Simulation summary

GdCd$_{5}$AlSn$_{5}$Sb$_{3}$As$_{9}$ (space group #1); HSEsol; ρ$_{calc}$ 5.81 g/cc; energy relative to competing phases 90 meV per atom
CuScHfGe$_{2}$Se$_{6}$ (space group #31); r2SCAN+D4; ρ$_{calc}$ 5.63 g/cc